Calculated properties

OH-terminated amorphous SiO2 (4.1 OH nm⁻²), MoOF4 adsorbed on a full inhibitor layer of (dimethylamino)trimethylsilane (bound by SiMe3(NMe2) + H* → SiC3H9* + C2H7N; 2.8 per nm²), less one molecule per cell,, 1.45 nm² surface unit cell
functional: ωB97M-V//r2SCAN+rVV10
remark: not checked against measurements; one patch of a glass that a learned potential made; the slab has a lower form
molecular adsorption energy (negative if bound): -0.82 eV

bare Ru(0001), tricarbonyl(2,3-dimethylbutadiene)ruthenium adsorbed on a full inhibitor layer of 3-hexyne (bound by hexyne → C6H9* + ½ H2; 3.2 per nm²), less one molecule per cell,, 1.57 nm² cell
functional: rev-vdW-DF2//r2SCAN+rVV10
remark: not checked against measurements; the adsorbed precursor has a lower state, perhaps behind a barrier
molecular adsorption energy (negative if bound): -0.46 eV